formula & system & theory & remark & result \\
\hline
*CH3C(C)CH3 → *CH3C(C)CH2 + *H on the Al/Ni-terminated NiAl(110) facet & - & rev-vdW-DF2 & not checked against measurements & reaction energy E_rxn, non-interacting separate adsorbates 0.42 eV \\
SiH2N(C(CH3)(NCH3))(CH3)* → SiHN(C(CH3)(NCH3))(CH3)* + H* on the Ni-terminated δ-Ni2Si(100) surface (b < a < c) & - & rev-vdW-DF2 & not checked against measurements & reaction energy E_rxn, non-interacting separate adsorbates 0.09 eV \\
the reaction CH3C(CH)OH* → CH3C(CH)O* + H* on Al/Co-terminated CoAl(110) & - & optB88-vdW//rev-vdW-DF2 & not checked against measurements & reaction energy E_rxn, non-interacting separate adsorbates -0.72 eV \\
breakdown of CH3OH already adsorbed on rhodium (211) into CH3* and OH* & - & RPBE//rev-vdW-DF2 & not checked against measurements & reaction energy E_rxn, non-interacting separate adsorbates -0.79 eV \\
reaction Ru(CH2CHCH2)2(cod)* + O* → Ru(CH2CHCH2)(cod)* + CH2CHCH2O* on Ru(0001) & cod: 1,5-cyclooctadiene & r2SCAN+rVV10//rev-vdW-DF2 & this method puts whole depositions too far uphill & reaction energy E_rxn, non-interacting separate adsorbates -1.64 eV \\
otherwise H-covered Si(001)-2×1, strained by +1.5% in its plane & reaction Cl* + H* → HCl(g) (recombinative desorption) at neighbouring atoms of two dimers in one row (Si-Cl and Si-H), 2.44 nm² cell & rev-vdW-DF2//r2SCAN+rVV10 & not checked against measurements & overall reaction energy, products separated 3.08 eV; reaction energy to the adsorbed products, before desorption 2.87 eV; desorption energy of the volatile product 0.21 eV \\
amorphous organosilicate dielectric (SiCOH) with a CH2 bridge fraction of 0.25 (model composition Si32C16O48H32) & reaction Si-O + HF → Si-F + H-O of one molecule with one Si-O bond, single site chosen for a low-energy product: bond length 1.62 Å, Si under attack with 4 O neighbors, departing O with 2 Si neighbors and a bond angle of 162° & rev-vdW-DF2 on r2SCAN+rVV10 geometries & the same calculation in r2SCAN+rVV10 missed its lab check on reaction energies; the glass is a bond-switching model & energy of reaction from the separated gas molecule and glass, negative when energetically favored -0.56 eV \\
reaction AlH(N(CH3)2)2* → AlH(N(CH3)2)* + N(CH3)2* on Al-terminated θ-CuAl2(001) & - & optB88-vdW//rev-vdW-DF2 & this method puts whole depositions too far uphill & reaction energy E_rxn, non-interacting separate adsorbates 0.25 eV \\
bare W(110) surface & reaction SiMe2Cl2 → SiC2H6* + Cl* + Cl* (SiMe2Cl2 = dichlorodimethylsilane), surface cell area 1.13 nm² & r2SCAN+rVV10 & not checked against measurements & energy of the adsorbed products relative to the separated reactants, with surface annealing -3.71 eV \\
reaction Al(acac)(CH3)* → Al(acac)* + CH3* on Ni(111) & acac: acetylacetonate & optB88-vdW//rev-vdW-DF2 & this method puts whole depositions too far uphill & reaction energy E_rxn, non-interacting separate adsorbates 0.08 eV \\
the reaction CCHCH2CCCHCHC* → CHCHCCCH2CHC* + C* on Ir(111) & - & optB88-vdW//rev-vdW-DF2 & not checked against measurements & reaction energy E_rxn, non-interacting separate adsorbates 0.44 eV \\
the reaction CH3C(CH3)OH* → CH3C(CH2)OH* + H* on Cu(111) & - & r2SCAN+rVV10//rev-vdW-DF2 & not checked against measurements & reaction energy E_rxn, non-interacting separate adsorbates -0.29 eV \\
Mo(cyclo[CCHCHCHCH])* → Mo* + cyclo[CCHCHCHCH]* on Si-terminated Mo3Si(110) & - & rev-vdW-DF2 & this method puts whole depositions too far uphill & reaction energy E_rxn, non-interacting separate adsorbates 1.59 eV \\
amorphous WO3 with 4.1 OH/nm² (model of the native oxide on W) & reaction MoCl5 → MoCl4* + Cl* at a full inhibitor layer of butylphosphonic acid (bound by BuPO3H2 + OH* → PC4H10O3* + H2O; 1.4 per nm²), surface cell area 1.46 nm² & rev-vdW-DF2//r2SCAN+rVV10 & not checked against measurements; in the adsorbed product the ligand only bridges to the surface; one patch of a glass that a learned potential made & energy change of reaction from isolated reactants to adsorbed products -0.42 eV \\
reaction MoH(EtCp)2* → Mo(EtCp)2* + H* on Mo(110) & - & r2SCAN+rVV10//rev-vdW-DF2 & this method puts whole depositions too far uphill & reaction energy E_rxn, non-interacting separate adsorbates -0.26 eV \\
surface reaction Al(acac)I(ads) → AlI(ads) + acac(ads) on the Al/Ir termination of IrAl(110) & acac: acetylacetonate & optB88-vdW//rev-vdW-DF2 & this method puts whole depositions too far uphill & reaction energy E_rxn, non-interacting separate adsorbates 0.99 eV \\
amorphous HfO2 with 6.7 OH/nm² & reaction [I]* + Hf(NMe2)4 → NMe2* + [I]Hf(NMe2)3 (Hf(NMe2)4 = tetrakis(dimethylamido)hafnium) at a full inhibitor layer of iodoethane (bound by EtI → C2H5* + I*; 1.7 per nm²), less one molecule per cell,, surface cell area 1.19 nm² & ωB97M-V//r2SCAN+rVV10 & not checked against measurements; in the adsorbed product the ligand only bridges to the surface; one patch of a glass that a learned potential made; other bonds change too & energy change of reaction from isolated reactants to adsorbed products -2.22 eV \\
the reaction CH3O* → CH3* + O* on Ni/Si-terminated NiSi(010) (axes b < a < c) & - & rev-vdW-DF2 & not checked against measurements & reaction energy E_rxn, non-interacting separate adsorbates -1.28 eV \\
amorphous SiO2 with 4.1 OH per nm² & etch step (*O)SiCl3 + HCl(g) + H2O(g) → *OH + H2O(g) + SiCl4(g) (HCl breaking the last Si-O back bond, with H2O as the proton's relay; once the site has reacted with 2 HCl), at the Si that starts bonded to O at 1.61, Cl at 2.01, Cl at 2.03 and Cl at 2.04 Å, whose 1.61 Å bond breaks, 1.45 nm² cell & RPBE//r2SCAN+rVV10 & not checked against measurements; one patch of a glass that a learned potential made; one site of one small amorphous model; the surface is metastable, as it has a lower form & E(separated products) − E(separated reactants) -0.12 eV; E(adsorbed products) − E(separated reactants) 0.12 eV; energy change on desorption of both gaseous product molecules -0.23 eV \\
InGaZnO4 with an amorphous structure & reaction Ga-O + H2 → Ga-H + H-O of one molecule with one Ga-O bond, one reaction site chosen for a low transition state: 1.89 Å bond, attacked Ga 5-fold coordinated by O, leaving O linked to 2 Ga and 1 Zn, making angles of 96° and 149° with the bond & r2SCAN on r2SCAN+rVV10 geometries & the same calculation in r2SCAN+rVV10 missed its lab check on reaction energies; a learned potential made the glass; other bonds change too; the search is unsure in glasses with a metal; reducing the cations instead may be far more favourable; the attacked bond doesn't fully break & energy of reaction from the separated gas molecule and glass, negative when energetically favored 0.08 eV \\
Si3N4 with an amorphous structure & reaction Si-N + HF → Si-F + H-N of one molecule with one Si-N bond, a single typical 1.74 Å bond between the attacked Si (bound to 4 N) and the leaving N (bound to 3 Si, angles to the bond 93° and 145°) & r2SCAN+rVV10 & this method missed its lab check on reaction energies; a learned potential made the glass; the molecule splits at another bond first; the attacked bond doesn't fully break & energy of reaction from the separated gas molecule and glass, negative when energetically favored 0.03 eV \\
Si0.5Ge0.5(100)(2×1) with one H per dimer atom & etch step (*Si)2(*SiH)GeH + HCl(g) → (*Si)(*SiH)GeHCl + *SiH (HCl breaking the Ge-Si back bond), reactant-state bonds at one Ge centre: r(Ge–H) = 1.54 Å, r(Ge–Si) = 2.40/2.41/2.44 Å, cell area = 1.22 nm² & RPBE//r2SCAN+rVV10 & not checked against measurements; one random arrangement of the alloy; other bonds change too & product energy with respect to the separated reactants 1.88 eV \\
*AlClF2 → *AlClF + *F on the Al/Rh-terminated RhAl(110) facet & - & rev-vdW-DF2 & this method puts whole depositions too far uphill & reaction energy E_rxn, non-interacting separate adsorbates 0.54 eV \\
otherwise clean GaN(11-20) & reaction H* + H* → H2(g) (recombinative desorption) at two bonded surface atoms (Ga-H and N-H), 1.14 nm² cell & RPBE//r2SCAN+rVV10 & not checked against measurements & overall reaction energy, products separated 0.87 eV; reaction energy to the adsorbed products, before desorption 0.95 eV; desorption energy of the volatile product -0.08 eV \\